Simulation summary

Compound & System & Functional & Remark & Electron-impact TICS at 10 eV [Å²] & Electron-impact TICS at 12 eV [Å²] & Electron-impact TICS at 15 eV [Å²] & Electron-impact TICS at 20 eV [Å²] & Electron-impact TICS at 30 eV [Å²] & Electron-impact TICS at 50 eV [Å²] \\
\hline
gaseous ReO & name: rhenium monoxide & binary-encounter-Bethe (BEB) theory on Hartree-Fock orbitals with an ωB97M-V threshold & not checked against measurements; Hartree-Fock's electronic state may differ from DFT's; a ground state's spin is unsure; lacks the spin-orbit correction & 0.247 & 0.780 & 1.63 & 3.04 & 4.83 & 6.10 \\
gaseous MgCp2 & name: bis(cyclopentadienyl)magnesium & binary-encounter-Bethe (BEB) theory on Hartree-Fock orbitals with an ωB97M-V threshold & not checked against measurements & 1.11 & 2.73 & 5.00 & 9.93 & 17.2 & 23.1 \\
gaseous CBrI3 & name: bromotriiodomethane & binary-encounter-Bethe (BEB) theory on Hartree-Fock orbitals with an ωB97M-V threshold & not checked against measurements & 0.205 & 2.02 & 5.72 & 11.1 & 17.0 & 20.6 \\
gaseous SnMeF2 & name: difluoro(methyl)tin & binary-encounter-Bethe (BEB) theory on Hartree-Fock orbitals with an ωB97M-V threshold & not checked against measurements & 0.0592 & 0.245 & 0.621 & 1.95 & 4.46 & 6.81 \\